DD-PBE0 on HSE06 geometries gives Y on Hf's site in monoclinic HfO2 in P21/c (charge +1, spin 1, about C1 symmetry, nucleus: O with 2 Hf at 2.04 to 2.25 Å and 1 Y at 2.27 Å, 2.81 Å from the atom with the most spin) (remark: a lower, rearranged state exists) a ¹⁷O isotropic hyperfine coupling constant of -29.4 MHz, an anisotropic ¹⁷O hyperfine coupling constant b (A∥ = a + 2b) of -36.6 MHz, an oxygen-17 quadrupole coupling constant (QCC) of -8.19 MHz and a Voronoi atomic spin population ρ of 0.515 electrons.

PBEsol on HSE06 geometries predicts that the F interstitial complexed with the F interstitial (F_i–F_i) in α-quartz silica in P3221, no. 154 (charge -1, spin 1/2, about C1 symmetry, nucleus: O with 2 Si at 1.63 to 1.75 Å, 2.25 Å from the atom with the most spin) (remark: this charge is never the stable one; HSE06, which gave the structure, may spread the hole too far) has a ¹⁷O isotropic hyperfine coupling constant of -18.2 MHz, an anisotropic ¹⁷O hyperfine coupling constant b (A∥ = a + 2b) of -54.3 MHz, an oxygen-17 quadrupole coupling constant (QCC) of 5.45 MHz and a Voronoi atomic spin population ρ of 0.345 electrons.

r²SCAN on HSE06 geometries gives Si on Al's site next to interstitial H in α-Al2O3 in R-3c (charge +1, spin 1/2, about C1 symmetry, nucleus: O with 4 Al at 1.84 to 1.98 Å and 1 H at 2.03 Å, 2.03 Å from the atom with the most spin) (remark: this charge is never the stable one; in a test radical the isotropic part was over 25% off the all-electron value) a ¹⁷O isotropic hyperfine coupling constant of -40.8 MHz and an anisotropic ¹⁷O hyperfine coupling constant b (A∥ = a + 2b) of -9.35 MHz.